Computed values

compound  case  functional  remark  result
atomic Cl adlayer on Si-terminated tetragonal WSi2(112)  1.24 nm² cell  optB88-vdW//rev-vdW-DF2  not checked against measurements  mean formation energy per adsorbate (0.8 per nm², against Cl2(g)) -2.43 eV; mean formation energy per adsorbate (3.2 per nm², against Cl2(g)) -2.38 eV; mean formation energy per adsorbate (4.8 per nm², against Cl2(g)) -2.34 eV
adsorbed layer of P atoms on Rh(111)  1.01 nm² cell  rev-vdW-DF2  -  mean formation energy per adsorbate (1.0 per nm², against PH3(g) and H2(g)) -2.26 eV; mean formation energy per adsorbate (4.0 per nm², against PH3(g) and H2(g)) -2.23 eV; mean formation energy per adsorbate (6.0 per nm², against PH3(g) and H2(g)) -2.17 eV; mean formation energy per adsorbate (7.9 per nm², against PH3(g) and H2(g)) -2.03 eV; mean formation energy per adsorbate (9.9 per nm², against PH3(g) and H2(g)) -1.74 eV; mean formation energy per adsorbate (11.9 per nm², against PH3(g) and H2(g)) -1.47 eV
adlayer of HfCp on Si-terminated HfSi(210) (axes b < c < a)  1.07 nm² cell  rev-vdW-DF2  not checked against measurements  mean formation energy per adsorbate (0.9 per nm², against Hf(s), CH4(g) and H2(g)) 4.38 eV; mean formation energy per adsorbate (2.8 per nm², against Hf(s), CH4(g) and H2(g)) 4.24 eV; mean formation energy per adsorbate (3.7 per nm², against Hf(s), CH4(g) and H2(g)) 4.23 eV; mean formation energy per adsorbate (4.7 per nm², against Hf(s), CH4(g) and H2(g)) 4.59 eV
an adlayer of C2H5 on Mo(110)  1.12 nm² cell  rev-vdW-DF2  -  mean formation energy per adsorbate (0.9 per nm², against CH4(g) and H2(g)) 0.40 eV; mean formation energy per adsorbate (1.8 per nm², against CH4(g) and H2(g)) 0.42 eV; mean formation energy per adsorbate (2.7 per nm², against CH4(g) and H2(g)) 0.44 eV; mean formation energy per adsorbate (3.6 per nm², against CH4(g) and H2(g)) 0.45 eV; mean formation energy per adsorbate (4.5 per nm², against CH4(g) and H2(g)) 0.57 eV; mean formation energy per adsorbate (5.3 per nm², against CH4(g) and H2(g)) 0.61 eV
NH* on Si-terminated tetragonal MoSi2(112)  1.24 nm² cell  optB88-vdW//rev-vdW-DF2  not checked against measurements; the surface itself rearranges; at best metastable in rev-vdW-DF2; a forced packing, past saturation  mean formation energy per adsorbate (17.7 per nm², against NH3(g) and H2(g)) 0.00 eV; mean formation energy per adsorbate (19.4 per nm², against NH3(g) and H2(g)) 0.31 eV
an adlayer of CH3CH(CH3)O on Al-terminated γ-TiAl(110)  1.37 nm² cell  optB88-vdW//rev-vdW-DF2  not checked against measurements; the surface itself rearranges; may be far too high, as forms that rebuild the surface were set aside  mean formation energy per adsorbate (7.3 per nm², against CH4(g), H2O(g) and H2(g)) 1.47 eV
atomic oxygen overlayer on the Si/Ti-terminated (131) surface of C54-phase TiSi2 (a < b < c setting)  1.11 nm² cell  r²SCAN+rVV10//rev-vdW-DF2  not checked against measurements; the surface itself rearranges  mean formation energy per adsorbate (8.1 per nm², against O2(g)) -4.14 eV; mean formation energy per adsorbate (10.9 per nm², against O2(g)) -4.06 eV
an adlayer of atomic N on Al/Ir-terminated IrAl(110)  1.02 nm² cell  r²SCAN+rVV10//rev-vdW-DF2  not checked against measurements; the surface itself rearranges; at best metastable in rev-vdW-DF2  mean formation energy per adsorbate (13.7 per nm², against N2(g)) 0.59 eV
an adlayer of CHC on Ni-terminated δ-Ni2Si(100) (axes b < a < c)  1.05 nm² cell  rev-vdW-DF2  not checked against measurements; the surface itself rearranges; at best metastable in rev-vdW-DF2  mean formation energy per adsorbate (11.5 per nm², against CH4(g) and H2(g)) 4.12 eV
adsorbed layer of H atoms on Ru(0001)  1.02 nm² cell  r²SCAN+rVV10//rev-vdW-DF2  -  mean formation energy per adsorbate (1.0 per nm², against H2(g)) -0.73 eV; mean formation energy per adsorbate (3.9 per nm², against H2(g)) -0.73 eV; mean formation energy per adsorbate (7.9 per nm², against H2(g)) -0.69 eV; mean formation energy per adsorbate (9.8 per nm², against H2(g)) -0.69 eV; mean formation energy per adsorbate (11.8 per nm², against H2(g)) -0.68 eV; mean formation energy per adsorbate (13.8 per nm², against H2(g)) -0.67 eV
SiH-covered Si-terminated CoSi2(111)  1.12 nm² cell  r²SCAN+rVV10//rev-vdW-DF2  not checked against measurements  mean formation energy per adsorbate (10.8 per nm², against SiH4(g) and H2(g)) -0.56 eV; mean formation energy per adsorbate (13.5 per nm², against SiH4(g) and H2(g)) -0.26 eV
CHC/Ti5Si3(0001), Si/Ti-terminated surface  1.44 nm² cell  r²SCAN+rVV10//rev-vdW-DF2  not checked against measurements; run without spin, with rev-vdW-DF2's change with spin added  mean formation energy per adsorbate (4.2 per nm², against CH4(g) and H2(g)) 2.31 eV
adsorbed CH3O layer on Mo–N-terminated β-phase Mo2N(001)  1.08 nm² cell  r²SCAN+rVV10//rev-vdW-DF2  not checked against measurements  mean formation energy per adsorbate (9.3 per nm², against CH4(g), H2O(g) and H2(g)) 0.05 eV; mean formation energy per adsorbate (11.1 per nm², against CH4(g), H2O(g) and H2(g)) 0.31 eV
layer of C adatoms on the (110) surface of NiAl with mixed Al-Ni termination  0.94 nm² cell  RPBE//rev-vdW-DF2  not checked against measurements  mean formation energy per adsorbate (1.1 per nm², against CH4(g) and H2(g)) 2.40 eV; mean formation energy per adsorbate (4.3 per nm², against CH4(g) and H2(g)) 2.85 eV
CH3C-covered Si-terminated ZrSi2(021) (c < a < b setting)  0.92 nm² cell  optB88-vdW//rev-vdW-DF2  not checked against measurements  mean formation energy per adsorbate (1.1 per nm², against CH4(g) and H2(g)) 1.47 eV; mean formation energy per adsorbate (2.2 per nm², against CH4(g) and H2(g)) 1.46 eV; mean formation energy per adsorbate (3.3 per nm², against CH4(g) and H2(g)) 1.46 eV; mean formation energy per adsorbate (4.4 per nm², against CH4(g) and H2(g)) 1.60 eV; mean formation energy per adsorbate (5.5 per nm², against CH4(g) and H2(g)) 1.72 eV; mean formation energy per adsorbate (6.6 per nm², against CH4(g) and H2(g)) 1.80 eV
an adlayer of SiF on Si-terminated PtSi(011) (axes b < a < c)  1.58 nm² cell  optB88-vdW//rev-vdW-DF2  not checked against measurements; lies above a mixture of thinner and denser layers in rev-vdW-DF2  mean formation energy per adsorbate (5.1 per nm², against HF(g), SiH4(g) and H2(g)) -1.50 eV